Computed values

DFT (PBEsol) gives Y₂Fe₂CSi₂ in C2/m a lowest ω_opt(Γ) (< 0 if imaginary) of 148.5 cm^-1. r²SCAN+D3(BJ) predicts that BiInSb₂S₆ in R3m has a lowest ω_opt(Γ) (< 0 if imaginary) of 18.43 cm^-1. r²SCAN+D3(BJ) gives HfMoS3Te in P3m1 a lowest ω_opt(Γ) (< 0 if imaginary) of 22.56 cm^-1. hybrid DFT (HSE06) gives LiAgSO4 in I-4 a lowest ω_opt(Γ) (< 0 if imaginary) of 85.92 cm^-1. DFT (r2SCAN) gives Fr₂AgAsCl₆ in Fm3̄m (-2.4% (001) biaxial strain) a lowest ω_opt(Γ) (< 0 if imaginary) of 33.54 cm^-1, a direction-averaged optical dielectric constant of 4.623, an orientationally averaged refractive index in the long-wavelength limit of 2.150 and an extraordinary minus ordinary refractive index of -0.097. DFT (PBEsol) predicts that Ba₂SSe in R3̄m has a lowest ω_opt(Γ) (< 0 if imaginary) of 73.54 cm^-1, a directionally averaged lattice thermal conductivity κ_L at 300 K of 4.378 W m-1 K-1, a κ_L perpendicular to c at 300 K of 4.282 W m-1 K-1, a lattice thermal conductivity in the c direction at 300 K of 4.571 W m-1 K-1 and a κ_l,avg (300 K, no isotope scattering) of 4.423 W m-1 K-1. DFT (PBEsol) predicts that Ti₃N₄ in R3̄m has a lowest ω_opt(Γ) (< 0 if imaginary) of -45.82 cm^-1. hybrid DFT (HSE06) predicts that CdZnSn₂O₆ in R3 (in the CoZnSn₂O₆ lattice) has a lowest ω_opt(Γ) (< 0 if imaginary) of 126.0 cm^-1.